Computed values

According to PET-OMat-S (machine-learned potential), V3WIr4 [Imm2] has an incompressibility of 275 GPa.
According to HSE, the (111) surface of UN2 [Fm-3m] (12.1 Å film) has a ⟨dNN⟩ of 2.254 Å, a film thickness (nucleus to nucleus) of 10.50 Å and a minimum interatomic distance of 2.249 Å.
At the GGA-PBEsol level, Mo on the W site in VWCr2 [P4/mmm] (substitution level 1/8) shows a near-Fermi-level density of states (DOS, window half-width ≈ 0.4 eV) of 0.611 states/eV per atom.
According to HSE, Ta9MoNb2C6 [Cm] (close pair) has a near-Fermi-level density of states (DOS, window half-width ≈ 0.4 eV) of 0.258 states/eV per atom.
According to HSE, Zr2FePtSb2 [I-42d] has an average volume per atom of 19.8 A^3/atom.
According to r²SCAN, the (001) surface of Ge5Si [P21] (11.8 Å film, hydrogen-capped) has an ionisation energy of 5.03 eV.
At the r2SCAN+D3(BJ) level, Cl on the S site in AgCuHgSiS4 [I-4] (substitution level 1/16) shows a calculated largest energy gap near the Fermi level of 0.413 eV and a calculated highest occupied to lowest unoccupied eigenvalue gap of 0.000 eV.
According to HSE, the (001) surface of MgCd4O5 [I4/m] (4.6 Å film) has a calculated electronic band gap of 1.69 eV.
According to HSE, a (100) slab of CaPt2GaSi [P4/nmm] (4.1 Å thick layer) has a calculated electronic band gap of 0.00 eV.
According to r²SCAN, Pd on the Si site in eulytine (Bi4Si3O12) (substitution level 1/6) has a net spin magnetisation per cell of 2 μB and a maximum atom-resolved spin moment of 0.727 μB.
At the GGA-PBEsol level, Ba3LaRuZnO8 [Amm2] shows a calculated electronic band gap of 0.55 eV.
According to PBEsol+DMFT, S on the Cl site in CsVCl6 [F-43m] (substitution level 1/24) has a largest screened d-shell local moment in the paramagnetic phase of 0.072 μB and an instantaneous d-shell moment (maximum over sites) of 1.631 μB.
According to HSE, B on the C site in MnC4N6 [P42/mnm] (B doping level: 12.5%) (remark: not the ground state) has a unit cell dimension a of 7.114 Å, a c-axis length of 7.303 Å, a mean dopant–neighbour distance over the 2 closest atoms of 1.328 Å and a volumetric strain based on volume per atom of -3.075 %.
At the WC level, BaPbO2 [Pmc21] (remark: doubtful: it includes the strain energy of another functional's geometry) shows a mixing energy relative to PbO and BaO in the Pbcm structure of -48.88 meV/atom.
At the PET-OMAD-S (machine-learned potential) level, SrRhSn [P4/nmm] shows a lowest Γ-point phonon frequency excluding acoustic modes (imaginary reported as negative) of 76.58 cm⁻¹.
According to GGA-PBEsol, Pd2Cu2InSn [I4mm] has a lowest Γ-point phonon frequency excluding acoustic modes (imaginary reported as negative) of 71.46 cm⁻¹.
At the AM05 level, FeOs3In12 [Amm2] (remark: doubtful: the gap is so narrow that the bands may be inverted) shows an electron band mass of 0.83 m₀.
At the r²SCAN level, Zn substituting for In (site 6 of 6) in In3P2Sb [Cm] (1 in 18) shows a unit cell dimension a of 14.36 Å, a lattice constant b of 4.239 Å, a c-axis length of 12.32 Å, a mean dopant–neighbour distance over the 4 closest atoms of 2.532 Å and a volumetric strain based on volume per atom of -1.852 %.
At the BEEF-vdW level, S on the Se site (site 1 of 3) in Sc6SbSe5 [C2/m] (substitution level 1/20) (remark: doubtful: it includes the strain energy of another functional's geometry) shows a substitution energy E_sub of -0.78 eV.
According to HSE, Y4ScS4 [I4/m] has a calculated electronic band gap of 0.00 eV.
At the r2SCAN+rVV10 level, In on the Mo site in W2MoAl3N6 [P3m1] (substitution level 1/4) (remark: doubtful: it includes the strain energy of another functional's geometry) shows a substitution energy E_sub of 2.53 eV.
At the optB86b-vdW level, a (0001) slab of Ir2CoAl4 [R-3m] (13.3 Å thick layer) (remark: doubtful: it includes the strain energy of another functional's geometry) shows a surface energy γ of 1.73 J m⁻².
At the r²SCAN level, a (100) slab of BaGaSbF [P4/nmm] (9.6 Å thick layer) shows an electron affinity of 3.07 eV.
At the rev-vdW-DF2 level, Sr2Ir2InSi [P4mm] shows a near-Fermi-level density of states (DOS, window half-width ≈ 0.4 eV) of 0.482 states/eV per atom.